First-principles data

[HSE06] bixbyite diindium trioxide, Co-for-In substitution, charge 0, spin 2, on the In site with 6 O at a mean 2.18 Å, about S6 symmetry, nucleus: In with 6 O at 2.13 to 2.23 Å, 3.31 Å from the atom with the most spin, mean of 6 alike (remark: the isotropic part lacks core polarization): isotropic hyperfine coupling constant a_iso for ¹¹⁵In = -1.76 MHz, axial component of the ¹¹⁵In hyperfine tensor, (A∥ − a_iso)/2 = 0.58 MHz